Computed values

| formula | symmetry | case | measured | method | result |
|---|---|---|---|---|---|
| hexacelsian (BaAl2Si2O8) | P-3, no. 147 | - | - | r²SCAN | calculated band gap 5.58 eV |
| Sc3MgN | Pm-3m, no. 221 | - | - | Meep, on r²SCAN | contrast of the mask's dense lines 94.1 %; mask's difference in best focus between two pitches 12.0 nm |
| wurtzite BeSe | - | - | - | PBEsol, with the gap widened to HSE06's | electronic permittivity with the gap widened to HSE06's 5.5; static permittivity with the gap widened to HSE06's 7.2 |
| Ag3CuIn4Te8 | P-4, no. 81 | - | - | r²SCAN+rVV10 | lattice thermal conductivity in its best direction at 300 K by the Boltzmann equation in r2SCAN 1.75 W/(m K) |
| GaSn2Bi | I-42d, no. 122 | - | - | r²SCAN+rVV10 | ratio of the second-greatest to the greatest of the three principal plasma energies 1; share of sunlight that a flat surface absorbs 52 %; transmittance of daylight through a film 200 nm thick 0.00 %; plasmonic quality −ε1/ε2 at 555 nm 0.00; reflectance at 555 nm 45 %; contrast of the reflectance between polarisations at 555 nm 1 points |
| Nb2Rh | P42/mnm, no. 136 | - | - | r²SCAN | volume 16.6 Å³/atom |
| defect chalcopyrite ZnGa2Te4 | - | temperature: 300 | - | Boltzmann equation in PET-MAD, on a structure that the potential relaxed and DFT didn't | mean lattice thermal conductivity at 300 K by the Boltzmann equation in a learned potential 6.12 W/(m K); lattice thermal conductivity in its best direction at 300 K by the Boltzmann equation in a learned potential 6.82 W/(m K); lattice thermal conductivity in its worst direction at 300 K by the Boltzmann equation in a learned potential 5.77 W/(m K); ratio of the best direction's lattice thermal conductivity to the worst's at 300 K by the Boltzmann equation in a learned potential 1.18; mean lattice thermal conductivity with one isotope of each element at 300 K by the Boltzmann equation in a learned potential 6.30 W/(m K); mean width of the phonons, as a share of their frequency, at 300 K by the Boltzmann equation in a learned potential 0.75 % |
| Aurivillius-phase Bi2W2O9 | Pbcn, no. 60 | - | Bi2W2O9 (aurivillius-like): band gap 3.0 eV | r²SCANh | calculated band gap 3.57 eV |
| CuTaO3 | R-3c, no. 167 | - | - | HSE06 | energy of formation -2.13 eV/atom |
| Sr2SnO4 | Pbam, no. 55 | - | - | r²SCAN | shear modulus 57 GPa; Young's modulus 148 GPa |
| In5Bi3 | I4/mcm, no. 140 | - | - | r²SCAN+rVV10, from the optical spectrum | plasma energy of the free electrons 4.21 eV |
| C-type Er2Si2O7 | - | - | - | HSE06 | static permittivity 8.3 |